Simulation summary

* α-gallium(III) nitride, F–S complex (F(N)–S(N)), net spin 0 μB at charge +3 and 1 μB at charge +2, in a metastable form at charge +3: DD-r2SCAN (remark: one charge is never the lowest (negative U); the pair isn't bound at some charges; such values missed their lab check) vertical electron photoionization energy of the defect in charge state +2 2.93 eV, classical (Franck-Condon) emission energy for radiative hole capture at charge +2 0.76 eV
* a-Si2N2O with 1.7 NH2/nm², 3.4 OH/nm² and 3.4 NH/nm², recoil ejection of Si(OH) from the surface, kick along the outward normal to the group Si(OH) as a whole, which has 1 Si-O and 2 Si-N bonds to the surface and whose Si lies 2.26 Å below the highest atom, 1.18 nm² cell at 0 K, one trajectory after a recoil of 21.47 eV, the departing fragment being the kicked atoms with any ligands that hung on them, less any that have broken away: r2SCAN molecular dynamics (remark: a learned potential made the glass) drag-back force on the escaping fragment at 5.66 fs 8.20 eV/Å, drag-back force on the escaping fragment at 11.49 fs 9.68 eV/Å, drag-back force on the escaping fragment at 18.41 fs 9.16 eV/Å, drag-back force on the escaping fragment at 27.08 fs 4.72 eV/Å, drag-back force on the escaping fragment at 37.86 fs 3.99 eV/Å, drag-back force on the escaping fragment at 51.86 fs 1.95 eV/Å
* RuCp2/Cu(100) (clean surface), coverage 0.99 per nm², intact: r2SCAN+rVV10 (remark: this method missed its lab check; partly dissociated, with a bond stretched by over 18%) E_slab+ads − E_slab − E_ads,free -1.15 eV
* pristine (0001) face of beta-Si3N4, band of the symmetric C-H stretch of CH3 bonded to N (one mode per cell) at the reacting site after the step SiMe3(NMe2) → SiMe3* + NMe2*, 1.5 nm² cell: PBEsol (remark: such values missed their lab check in r2SCAN+rVV10; the product may have lower forms) harmonic wavenumber 2893 1/cm
* corundum (aluminum oxide), Hf–H complex (Hf(Al)–H(i)), net spin 0 μB at charge 0 and 1 μB at charge -1: HISS + one-dimensional multiphonon theory with HSE06 coupling (remark: from an extrapolated curve; such values missed their lab check badly, and real capture can be far faster) direct MPE electron capture cross section at 300 K (initial charge 0) 5.1e-16 cm²
* cubic ScAl in Pm-3m, no. 221, Bi diffusion by exchange with a vacancy, on Al's site, paired with a vacancy of Al: r²SCAN Bader charge on Bi at the saddle point -1.61 e, local magnetic moment on Bi in the transition state 0 μB, defect relaxation volume in the saddle-point configuration 20.9 Å3, closest Bi-Sc contact in the saddle-point configuration 2.95 Å, closest Bi-Al contact in the saddle-point configuration 3.37 Å
* near-interface O_i at the GaN(0001)/Al2SiO5 interface, 4.6 Å into the amorphous Al2SiO5 from interface 2, the N face, (000-1), of GaN against Al2SiO5, bonded to 2 Al + 1 O at charge 0, bonded to 2 Al at charge -2, Fermi level at the VBM of GaN, against O2 molecules: HSE06 (remark: one site in one model; includes a wider rearrangement of the stack; the defect moves or rebonds away from this site; its depth differs with its charge; not checked against measurements) ΔHf (q = -2) 3.47 eV
* H–Si(100)(2×1) with one Si–H bond per dimer atom, band of the Ru-C stretch of CH bonded to two C and Ru (mixed with the skeletal bend at CH bonded to two C and Ru; one mode per cell) at the reacting site after the step Si-H* + Ru(EtCp)(dmpd) → Si-Ru(EtCp)* + Hdmpd (dmpd = 2,4-dimethylpentadienyl), 1.2 nm² cell: rev-vdW-DF2 (remark: the product may have lower forms) harmonic wavenumber 408 1/cm
* F segregant at the N-terminated Ir(111)/WC-type TaN(0001) coincidence interface, substituting on the most open Ir site, one solute atom per 1.02 nm², matched at 16:13 surface cells, rotated by 13.9°, TaN strained by 2.7% and 2.7%: r²SCAN (remark: not checked against measurements; an idealized interface, with no sites tried inside the TaN; the solute relaxes over 1 Å off that site) E_seg vs. substitutional solute in bulk Ir (E_seg < 0: segregation favored) -3.33 eV
* 2H-aluminum nitride, Sc–vacancy complex (Sc(Al)–V(Al)), charge -1, spin 1, about Cs symmetry, nucleus: N with 3 Al at 1.87 to 1.89 Å, with the most spin, mean of 2 alike: r2SCAN on HSE06 geometries ¹⁴N nuclear quadrupole coupling constant 5.04 MHz, local spin population from Voronoi analysis 0.767 electrons
* dissociation of adsorbed HCl into Cl* and H* on Rh(211) at a Cl precoverage of 5.6 nm⁻², 1.07 nm² cell: rev-vdW-DF2 (remark: this method missed its lab check on clean surfaces' barriers) activation barrier relative to the adsorbed reactant 0.08 eV, reverse barrier height, Eb,rev, from products at infinite separation on the surface 0.61 eV
* Mo–O bond cleavage in MoO2(OH)-OMoO2OH (a cluster model of MoO3) by H2SO4 in aqueous solution, 3 further explicit waters, etchant at 1 mol/L, its parts already together, a path on which the metal first binds the new group: ωB97M-V/SMD//B3LYP-D4 (remark: this method missed its lab check; includes the metal's uptake of water; the metal may hold too few waters; forms with a further bridge, which can be much lower, were left out) Gibbs free energy of the product complex relative to the separated reactants at 25 °C 15.6 kJ mol⁻¹
* amorphous mixed oxide of indium, gallium and zinc in the atomic proportions 1:1:2, O atom (bonded to 2 In and 2 Ga; to 1 In and 2 Ga without the defect; 2.98 Å from the defect) at an O vacancy holding one H (charge +1; as H on metal; the missing O was bonded to 1 In and 2 Zn; nearest metals Zn at 1.9 Å, Zn at 1.9 Å, In at 2.8 Å, Ga at 3.2 Å and Ga at 3.4 Å): r²SCAN (remark: such values missed their lab check; a learned potential made the glass) oxygen-17 quadrupolar coupling C_Q -3.30 MHz, quadrupolar asymmetry parameter ηQ 0.46
* subsurface interstitial F under the Si/Ti-terminated C54-TiSi2(131) surface, axes a < b < c, 1.4 F atoms/nm², most stable site up to 2.15 Å deep: rev-vdW-DF2 (remark: a host atom moved far off its site; metastable, as a structure with a displaced host atom lies lower) largest atomic displacement in the host lattice 1.48 Å, strain energy in the host matrix 1.40 eV
* IrO2 in P42/mnm, dissolved Os, rich limits set by the pure elements or spontaneous vacancies, ignoring other compounds: r²SCAN (remark: this method missed its lab check) activation energy for Ir-vacancy-mediated diffusion at equilibrium under Ir-rich conditions, referenced to the most stable site 8.53 eV, equilibrium activation energy Q for diffusion via Ir vacancies in the O-rich limit, measured from its lowest-energy site 5.68 eV
* interstitial H in amorphous In-Sn oxide (In:Sn = 9:1), charge -1, with H bonded to Sn at 1.81 Å, In at 1.99 Å, and 2.50 Å from the nearest O: r²SCAN (remark: a learned potential made the glass; this method's wavenumbers just missed their lab check) highest hydrogen mode frequency, harmonic 1623 1/cm, Bader charge on H -0.42 e
* C-type lanthana, Pd incorporated on the La sublattice, on the 8a site with 6 O neighbours at a mean 2.45 Å: DD-RSH-CAM (remark: less sure for a partly filled d or f shell; r2SCAN misplaces the host's 4f levels; the carriers may be the host's own; a charge may not be stable; the host's gap may be too wide) trap level Et − Ev (1+/3+) 1.68 eV, trap depth Ec − Et (1+/3+) 4.54 eV
* atomic N on H/Ge(111) with a single H bonded to each top Ge atom, coverage 0.80 per nm²: r2SCAN+rVV10 (remark: at best metastable, as a reacted form is lower in r2SCAN+rVV10; a bond of the surface opens) minimum N-Ge distance between adsorbate N and surface Ge 1.81 Å
* HfS2 (P-3m1) with N on 5.56% of the S sites (1.7×10²¹ cm⁻³), bulk layered crystal, periodic array of neutral dopants, at the undoped r2SCAN+rVV10 lattice, no spin-orbit coupling: r2SCAN on r2SCAN+rVV10 geometries (remark: the same calculation in HSE06 missed its lab check) optical effective mass along c of the undoped host in the rigid-band approximation at the same hole concentration 0.633 m_0, rigid-band in-plane (⊥ c) optical effective mass of the undoped host at the same hole density 1.09 m_0
* normal Si–Si bond in the vicinity of the Si0.5Ge0.5(001)/SiO2 interface (Si0.5Ge0.5 at the in-plane lattice constant of Si), 1.6 Å into the Si0.5Ge0.5 from interface 1: HSE06 (remark: one site in one model; one charge is only metastable; this method missed its lab check) Et − Ev (+1/0), Si0.5Ge0.5 -1.39 eV
* all-amorphous Al2O3-on-InGa3Zn2O8 stack, Ga atom (bonded to 4 O at 1.85 to 1.93 Å; 2.3 Å from the defect's centre; 1.1 Å into the amorphous InGa3Zn2O8 from the interface) at an O vacancy with added 2 H (charge +4; 0.4 Å into the amorphous Al2O3 from the interface) in a stack: PBEsol ΔSCF on HSE06 geometries (remark: atoms' shifts narrowly missed their lab check; one small model of the interface; includes a wider rearrangement of the stack; an unsure alignment; the passivant doesn't stay bonded at the defect) Ga 2p core-electron binding energy shift (ΔCEBE), zeroed at the interior average of the amorphous InGa3Zn2O8 film without the defect 1.02 eV, Ga 2p binding energy shift due to initial-state effects, relative to the line averaged over the interior of the amorphous InGa3Zn2O8 before the defect is introduced 0.99 eV, core-hole relaxation contribution to the Ga 2p chemical shift vs. the defect-free a-InGa3Zn2O8 interior average 0.03 eV
* single-layer AgBiP2S6 with the CuInP2S6 structure, relaxed from a polar start, dipole pointing up: LDA (remark: the same calculation in r2SCAN+rVV10 missed its lab check) z_cation − z_mid 0.610 Å
* amorphous InZnO_x (In/Zn = 2/1), O atom (neighbours Zn at 2.05 Å (which has 4 O), In at 2.09 Å (5 O), In at 2.22 Å (6 O), In at 2.22 Å (6 O); 3.5 Å from the defect) at an O vacancy holding one H (charge -1; as H on metal; the missing O was bonded to 2 In and 1 Zn; nearest metals In at 1.4 Å, In at 2.0 Å, Zn at 3.1 Å, Zn at 3.2 Å and In at 3.7 Å): r²SCAN (remark: such values missed their lab check; a learned potential made the glass; metals trap two of the electrons, and in HSE06 such forms are almost never as stable as charge +1; includes a lasting rearrangement of the glass) oxygen-17 quadrupolar coupling C_Q -2.33 MHz, quadrupolar asymmetry parameter ηQ 0.69
* hydroxyl-bearing (111) face of In2O3 (bixbyite structure) with 3.4 OH per nm² in bridging sites, band of the In-O stretch of OH bonded to Hf and In (mixed with the symmetric In-O stretch of OH bonded to three In; one mode per cell) at the reacting site after the step O-H* + HfCl4 → O-HfCl3* + HCl, 1.8 nm² cell: r2SCAN+rVV10 (remark: the product may have lower forms) mean length of the bonds involved in the stretch 2.178 Å, interatomic force constant along the bond axis, from the Cartesian Hessian 5.6 eV/Å²
* the gas-phase dissociation CrO2H(NMe2) → Cr(O)H(NMe2) + O: r2SCAN-D4//ωB97X-D3(BJ) (remark: not checked against measurements; the double hybrid and the other functionals disagree) BDE(0 K) 5.85 eV
* amorphous InZnO_x (In/Zn = 1/5), O atom (bonded to 1 In and 3 Zn at 1.89 to 2.16 Å), defect-free, quenched sample 4: HSE06 on r2SCAN geometries (remark: such values missed their lab check; a learned potential made the glass) oxygen-17 quadrupolar coupling C_Q 2.36 MHz
* ferroelectric orthorhombic hafnia, Al incorporated on the Hf sublattice, net spin 2 μB at charge +1 and 1 μB at charge 0: HISS (remark: the same atoms are lower as another defect; such values missed their lab check) emission linewidth at 0 K for electron capture by the +1 charge state 0.57 eV
* interstitial H near the pseudomorphic In0.5Ga0.5P/GaAs(001) interface, 4.2 Å into the GaAs from interface 1, bonded to 1 As + 1 Ga at charge +1, bonded to 1 Ga at charge -1: HSE06 (remark: one site in one model) net spin polarization N↑ − N↓ in charge state -1 0.00 μB, minimum bond length at the H atom (H–Ga bond), charge state -1 1.670 Å, IAO charge of the H atom, charge state -1 -0.19 e
* HZO in Pc, no. 7, Hf-site vacancy, net spin 0 μB at charge 0 and 1 μB at charge -1: r²SCAN (remark: the same atoms are lower as another defect; this method missed its lab check) trap level Et − Ev (1-/0) 0.68 eV, trap depth Ec − Et (1-/0) 3.78 eV
* wurtzite ZnO with Cd on 8.33% of the cation sites, (0001) film at +2% biaxial strain, one quasi-random Zn44Cd4O48 cell: r2SCAN+rVV10 (remark: not checked against measurements) static dielectric constant perpendicular to c at fixed strain 9.40, static dielectric tensor component ε33 at fixed strain 10.44
* the reaction Ni(dmap)2* → Ni(dmap)* + dmap* on Ni/Si-terminated NiSi(111) precovered with 2.6 H per nm², 1.54 nm² cell, dmap: 1-dimethylamino-2-propoxide: harmonic transition-state theory on RPBE//rev-vdW-DF2 (remark: may be too fast, as any rise to the separated fragments isn't counted) base-10 logarithm of the forward reaction rate constant in s⁻¹ at 200 °C 11.6, base-10 logarithm of the forward reaction rate constant in s⁻¹ at 300 °C 11.8, base-10 logarithm of the forward reaction rate constant in s⁻¹ at 400 °C 12.0, log10 of the reactive sticking probability at 300 °C, assuming no blocking by the layer 0.0
* amorphous InGaZnO4 (cooled at 270 K/ps), Ga atom (bonded to 5 O; 3.44 Å from the defect) at an O vacancy with one H 2.3 Å away (charge -1; as H on metal; the missing O was bonded to 2 In and 2 Zn; the metals nearest to the vacant site are Zn at 1.6 Å, In at 1.8 Å, Zn at 1.9 Å, In at 2.3 Å and Ga at 3.4 Å): r²SCAN (remark: such values missed their lab check; a learned potential made the glass; it may ionize in a larger cell; metals trap two of the electrons, and in HSE06 such forms are almost never as stable as charge +1) NQCC C_Q for Ga-71 23.2 MHz, quadrupolar asymmetry parameter ηQ 0.67